First-principles data

Crystal; Space group; System; Method; Valence band maximum below the vacuum level [eV]
ordered InP0.5Sb0.5(11-20) surface; No. 160; slab thickness = 8.8 Å; PBEsol; 4.86